hydroxylated α-quartz SiO<sub>2</sub>(0001) (9.7 geminal silanols/nm²), etch step (*O)2SiCl2 + HF(g) → (*O)SiCl2F + *OH (HF breaking the Si-O back bond), A<sub>cell</sub> = 1.44 nm² / transition-state theory on rev-vdW-DF2//r2SCAN+rVV10 (remark: r2SCAN+rVV10 missed its lab check on barriers) / log₁₀[r(1 Torr, 25 °C)/s⁻¹] for reaction from the gas phase (r per free site): -15.0 / log₁₀[r(1 Torr, 250 °C)/s⁻¹] for reaction from the gas phase (r per free site): -7.6 / log₁₀[r(1 Torr, 600 °C)/s⁻¹] for reaction from the gas phase (r per free site): -3.6 / log10 of the forward rate constant (s⁻¹) at 25 °C, starting from the adsorbed reactant: -11.6 / log10 of the forward rate constant (s⁻¹) at 250 °C, starting from the adsorbed reactant: -1.3 / log10 of the forward rate constant (s⁻¹) at 600 °C, starting from the adsorbed reactant: 4.1
OH-covered Cu<sub>2</sub>O(100) (5.6 bridging OH per nm²), a model for native Cu oxide, reaction O-H* + Hf(NMe2)4 → O-Hf(NMe2)3* + HNMe2 (Hf(NMe2)4 = tetrakis(dimethylamido)hafnium) at a full inhibitor layer of acetylacetone (enol) (bound by Hacac + OH* → C5H7O2* + H2O; 2.8 per nm²), in-plane cell area 1.43 nm² / r2SCAN+rVV10 (remark: not checked against measurements) / E<sub>TS</sub> relative to the separated reactants: 1.47 eV / E<sub>a</sub> from the adsorbed state: 2.09 eV / reaction energy to the adsorbed products, relative to the separated reactants: 0.68 eV / overall reaction energy, separated reactants to separated products: 0.79 eV
InGaZnO<sub>4</sub> (amorphous, low density, 4.75 g/cm³), metal atom (of those within 4 Å) whose 1s level changes most at interstitial H (charge +1) / HSE06 ΔSCF on r2SCAN geometries (remark: not checked against measurements; a learned potential made the glass; without the cell's charged background, about 0.2 eV higher per unit of positive charge; some sites aren't minima in HSE06; some sites include a lasting rearrangement of the glass) / average Zn 2p binding energy shift for 11 sites occupied by Zn, with respect to the Zn average in the defect-free film: 0.38 eV / lowest shift in Zn 2p core-electron binding energy (ΔCEBE) among 11 zinc sites, measured from the zinc mean in the defect-free film: -0.21 eV / XPS binding-energy shift of Zn 2p from the zinc average in the defect-free film (highest value among 11 sites where the probed atom is Zn): 0.98 eV / mean Zn 2p binding energy of the 4 sites bound to 3 O minus that of all Zn atoms in the defect-free film: 0.66 eV / mean Zn 2p binding energy of the 7 sites bound to 4 O minus that of all Zn atoms in the defect-free film: 0.22 eV
gas-phase dissociation PhEt → C8H9 (SMILES C[CH]c1ccccc1) + H, parent molecule: ethylbenzene / CCSD(T)//ωB97X-D3(BJ) (remark: not checked against measurements) / BDE at 0 K: 3.74 eV
reaction Ta(HN(CH3)2)(N(CH3)2)N* → Ta(N(CH3)2)N* + HN(CH3)2* on N-terminated ε-TaN(10-11) / r2SCAN+rVV10//rev-vdW-DF2 (remark: this method puts whole depositions too far uphill) / energy of reaction with all species adsorbed separately: -0.06 eV
Si, boron–nitrogen complex (B<sub>Si</sub>–N<sub>Si</sub>), charge -1, C3v symmetry, local vibrational mode: the highest of 2, 2-fold degenerate / DFT (r2SCAN) / harmonic vibrational frequency shift on substituting ¹⁰B for the defect's ¹¹B: 27.5 1/cm
bare Ru(0001) slab, reaction [C5H7N2]* + Ru(tmm)(CO)3 → [C5H7N2]Ru(tmm)(CO)2* + CO (Ru(tmm)(CO)3 = tricarbonyl(trimethylenemethane)ruthenium) at a full inhibitor layer of 1,3-dimethylimidazol-2-ylidene (bound by IMe → C5H7N2* + ½ H2; 3.8 per nm²), less one molecule per cell,, supercell area 1.57 nm², p<sub>gas</sub> = 10 Pa / transition-state theory on rev-vdW-DF2//r2SCAN+rVV10 (remark: not checked against measurements; from a constrained structure, not a true saddle; the top may be a constrained point on the way into the layer; with estimated vibrations) / log10 of the surface reaction rate constant relative to the adsorbed state, k in s⁻¹, T = 250 °C: -4.7
fourth intermediate in the aqueous cleavage of the Si-O bond of Si(OSi(OH)3)F2-OSi(OH)3 (a cluster model of SiO2) by F⁻, 3 further explicit waters, etchant at 1 mol/L, associative path; at this point: adduct / B3LYP-D4/C-PCM / interatomic distance r(Si-O) for the bond to the departing group: 1.741 Å
rhombohedral FOY, substitutional arsenic on the fluorine site / DD-RSH-CAM (remark: the host's gap may be too wide) / ε(-1/-2) − E<sub>v</sub>: 5.53 eV / E<sub>c</sub> − ε(-1/-2): 3.00 eV
Ti adatom on a free-standing 1H-MoS<sub>2</sub> monolayer containing a single top-layer S vacancy, saddle-point geometry for through-sheet diffusion / r2SCAN+rVV10 (remark: the top is a crossing of two electronic states) / sheet distortion energy (E<sub>dist</sub>): 6.42 eV
baddeleyite-type HfO<sub>2</sub>, magnesium–tin complex (Mg<sub>Hf</sub>–Sn<sub>Hf</sub>), charge 0, atom: Mg with 7 O at 2.03 to 2.31 Å, part of the defect / HSE06 ΔSCF on r2SCAN geometries (remark: such values missed their lab check, which had only other elements; the frozen core may make Mg's shifts 10 to 20% too large) / Mg 2p core-level binding energy shift relative to substitutional Mg on the Hf site in charge state -2: 0.63 eV
elementary step MoO(NH<sub>2</sub>)Cl<sub>4</sub>* → MoO(NH)Cl<sub>4</sub>* + H* on β-Mo<sub>2</sub>N(001) (Mo/N termination) / harmonic transition-state theory on r2SCAN+rVV10//rev-vdW-DF2 (remark: the same calculation in rev-vdW-DF2 missed its lab check on barriers) / 300 °C reverse rate constant per site at unit coverages, log10(k/s⁻¹): 3.4
one Al atom on free-standing monolayer GaS with one S vacancy in the upper face / RPBE on r2SCAN+rVV10 geometries (remark: the same calculation in r2SCAN+rVV10 missed its lab check; a lower state that displaces an atom of the sheet isn't counted) / binding strength at the deepest site, measured from the isolated atom (positive if bound): 1.26 eV / ΔE at the most stable site, relative to an adatom on the defect-free sheet: -0.67 eV
zinc-blende InP (space group F-43m), Au on In's site, net spin 3 μB at charge +1 and 2 μB at charge 0 / hybrid DFT (HSE06) (remark: the spin is unsure; such barriers missed their lab check, and real ones can be far lower) / electron capture barrier from Marcus theory (initial charge state +1): 2.25 eV / height of the crossing point above the initial-state minimum in the configuration coordinate diagram, hole capture at q = 0: 0.02 eV / ΔE<sub>b</sub> for h⁺ capture (Marcus), initial charge state 0: 0.02 eV
the reaction Rh(Cp)* + O* → Rh(cyclo[CCHCHCHCH])* + OH* on Rh(211) / harmonic transition-state theory on RPBE//rev-vdW-DF2 / log10 of the forward rate constant in site⁻¹ s⁻¹ at 200 °C and unit coverages: 0.6 / log10 of the forward rate constant in site⁻¹ s⁻¹ at 300 °C and unit coverages: 2.7 / log10 of the forward rate constant in site⁻¹ s⁻¹ at 400 °C and unit coverages: 4.3 / 300 °C reverse rate constant per site at unit coverages, log10(k/s⁻¹): 4.3
clean GaN(10-10), reaction B(C2H5)3(g) → B(C2H5)2* + C2H5* (dissociative adsorption; B(C2H5)2 goes to the N atom and C2H5 to the Ga atom) at two bonded surface atoms (bare Ga and bare N), 1.32 nm² cell / r2SCAN+rVV10 (remark: this method missed its lab check on barriers; no saddle was found; the barrier from the intact adsorbed state is unknown) / reaction barrier referenced to the starting point of the path: 0.00 eV
zinc blende BP (space group F-43m), hydrogen in an interstitial position, N<sub>defect</sub> = 1e20 cm^-3, charge state -1, free-carrier scattering omitted / PBEsol (partly with r2SCAN force constants) + T-matrix and Boltzmann transport (remark: the same calculation in r2SCAN missed its lab check on dopants that give free carriers; from a small supercell, whose images affect the defect strongly) / defect contribution to the mean phonon scattering rate at 1.5 THz: 0.011 ns⁻¹ / defect contribution to the mean phonon scattering rate at 2 THz: 0.037 ns⁻¹ / defect contribution to the mean phonon scattering rate at 3 THz: 0.22 ns⁻¹ / defect contribution to the mean phonon scattering rate at 4 THz: 1.0 ns⁻¹ / defect contribution to the mean phonon scattering rate at 6 THz: 70 ns⁻¹ / defect contribution to the mean phonon scattering rate at 8 THz: 76 ns⁻¹
4H-CSi (space group P6<sub>3</sub>mc), fluorine–vacancy complex (F<sub>C</sub>–V<sub>Si</sub>), 4H polytype, charge +1, spin 1, on the hexagonal site of Si and the quasi-cubic site of C, about Cs symmetry, nucleus: Si with 4 C at 1.82 to 1.90 Å, 1.82 Å from the atom with the most spin / DD-PBE0 on HSE06 geometries / local spin population from Voronoi analysis: 0.016 electrons
bare germanium (001) wafer surface, 2×1 reconstructed, reaction BH3(g) → BH2* + H* (dissociative adsorption) at neighbouring atoms of two dimers in one row (bare Ge and bare Ge), in-plane supercell area 2.56 nm² / HSE06-D3(BJ)//r2SCAN+rVV10 (remark: not checked against measurements) / adsorption energy before reaction (negative if bound): -1.44 eV / E<sub>rxn</sub> (product vs. separated reactants): -1.19 eV
the gas-phase dissociative electron attachment e⁻ + Sn(O)H → SnH⁻ + O / PBE0-D3(BJ)//ωB97X-D3(BJ) (remark: not checked against measurements) / thermochemical threshold at 0 K: 2.35 eV
rutile O<sub>2</sub>Ti, titanium vacancy, charge 0, spin 1, about C1 symmetry, nucleus: O with 1 O at 1.21 Å and 2 Ti at 2.41 to 2.61 Å, 1.21 Å from the atom with the most spin / DD-PBE0 on HSE06 geometries (remark: the state is in doubt) / ¹⁷O A<sub>iso</sub>: -26.3 MHz / axial component of the ¹⁷O hyperfine tensor, (A∥ − A<sub>iso</sub>)/2: 38.0 MHz / electric quadrupole interaction constant eQV_zz/h of O-17: -9.76 MHz / local spin population from Voronoi analysis: 0.828 electrons
interstitial B at the (101)[010] symmetric tilt grain boundary in θ-CuAl2, one solute atom per 0.92 nm² / RPBE (remark: not checked against measurements; a lower structure of the clean boundary exists) / most negative segregation energy from an interstitial site in bulk CuAl<sub>2</sub> (negative if segregation is favoured): -0.30 eV
GaN (P63mc) with Ge on 2.78% of the Ga sites (1.2×10²¹ cm⁻³), periodic array of neutral dopants, at the undoped r2SCAN lattice, no spin-orbit coupling / HSE06 on r2SCAN geometries (remark: not checked against measurements) / E<sub>F</sub> relative to the CB edge (undoped host, rigid bands, equal number of added electrons): 1.329 eV / g(E<sub>F</sub>) of the undoped host in the rigid-band model at equal electron concentration: 2e+21 per eV per cm³
gas-phase protolysis Mo(CH2CHCH2)Cp(CO)2 + HCl → Mo(CH2CHCH2)Cl(CO)2 + CpH / transition-state theory with Eckart tunneling on ωB97M-V//ωB97X-D3(BJ) (remark: this method missed its lab check on rates) / base-10 logarithm of the high-pressure-limit probability of reaction per collision at 100 °C: -22.4 / base-10 logarithm of the high-pressure-limit probability of reaction per collision at 200 °C: -18.6 / base-10 logarithm of the high-pressure-limit probability of reaction per collision at 300 °C: -16.0 / base-10 logarithm of the high-pressure-limit probability of reaction per collision at 400 °C: -14.2
In<sub>2</sub>O<sub>3</sub> (Ia-3) doped with germanium to 9.5×10²⁰ cm⁻³ (3.12% of the indium sites), neutral dopants periodically arranged on sites of symmetry -3 with 6-fold oxygen coordination, undoped lattice constants from r2SCAN, SOC omitted / HSE06 on r2SCAN geometries (remark: not checked against measurements; another form is close in energy, and other methods may prefer it) / Fermi level position with respect to the conduction band edge (E<sub>F</sub> − E<sub>c</sub>): 1.222 eV
GaP (space group F-43m), As on P's site at the Ga core of the Lomer edge dislocation, Burgers vector 1/2⟨110⟩, line along ⟨110⟩, glide plane (001), core structure: 5/7 ring, one defect per 15.4 Å of line / DFT (r2SCAN) (remark: this method missed its lab check in Si; the crystal between the cell's cores is strongly sheared) / binding energy to the dislocation in charge state 0 (positive = attractive): 0.40 eV
Nb single atom on pristine GaSe monolayer, free-standing / HSE06+rVV10 on r2SCAN+rVV10 geometries (remark: the same calculation in r2SCAN+rVV10 missed its lab check) / binding strength at the deepest site, measured from the isolated atom (positive if bound): 3.78 eV
polar Pca2₁ Hf<sub>0.5</sub>Zr<sub>0.5</sub>O<sub>2</sub> containing Lu on 6.25% of cation sites together with compensating O-site vacancies on 1.56% of O sites, (111) film, 0% biaxial strain, one Hf<sub>15</sub>Zr<sub>15</sub>Lu<sub>2</sub>O<sub>63</sub> SQS / DFT (r2SCAN) (remark: not checked against measurements) / cell length a: 5.266 Å / cell length b: 5.063 Å / unit-cell parameter c: 5.108 Å
hydroxylated α-Al2O3(0001), with 15.3 bridging OH per nm², reaction O-MoF5* + H2O → O-MoF4(OH)* + HF (co-reactant's ligand exchange; following O-H* + MoF6 → O-MoF5* + HF; the grafted Mo is bonded to one O of the surface), 1.37 nm² cell / ωB97M-V//r2SCAN+rVV10 (remark: not checked against measurements; other bonds change too) / reaction energy ΔE, separated reactants → separated products: -0.55 eV / desorption energy of the gaseous product: -0.05 eV
gaseous SiMe3(StBu), name: (tert-butanethiolato)trimethylsilane / ωB97M-V without VV10//ωB97X-D3(BJ) (remark: not checked against measurements) / electronic contribution to the mean static polarizability: 20.3 Å3
Mo-O cleavage by aqueous HO<sub>2</sub>⁻ (O-O bond preserved) in a MoO<sub>2</sub>(OH)-OMoO<sub>2</sub>OH cluster representing MoO<sub>3</sub>, 3 extra explicit H2O, [etchant] = 1 M, incoming ligand coordinates to the metal first / r2SCAN-D4/SMD//B3LYP-D4 (remark: this method missed its lab check; includes the metal's uptake of water; the metal may hold too few waters; forms with a further bridge, which can be much lower, were left out) / Gibbs free energy of the reactant complex relative to the separated reactants at 25 °C: -100.4 kJ mol⁻¹ / free-energy difference at 25 °C (first intermediate, with the bond intact and a non-water entering group attached to the metal, minus separated reactants): -89.8 kJ mol⁻¹ / G<sub>rel</sub> of the 2nd TS (H transfer, 25 °C, reference: reactants at infinite separation): -83.2 kJ mol⁻¹ / Gibbs free energy of the second intermediate (bond intact, new non-water ligand on the metal) relative to the separated reactants at 25 °C: -127.7 kJ mol⁻¹ / Gibbs free energy of the product complex relative to the separated reactants at 25 °C: -101.3 kJ mol⁻¹
otherwise H-covered Si(110), reaction CH3* + H* → CH4(g) (recombinative desorption) at two top atoms that surface each other across a trough (Si-CH3 and Ge-H), 1.25 nm² cell / transition-state theory on HSE06-D3(BJ)//r2SCAN+rVV10 (remark: r2SCAN+rVV10 missed its lab check on barriers) / log10 of the rate constant of crossing the barrier in s⁻¹ (from the start of the path, 400 °C): -6.5 / log10 of the rate constant of crossing the barrier in s⁻¹ (from the start of the path, 600 °C): -2.0 / log10 of the rate constant of crossing the barrier in s⁻¹ (from the start of the path, 800 °C): 0.8 / log10 of the rate constant of crossing the barrier in s⁻¹ (from the start of the path, 1000 °C): 2.8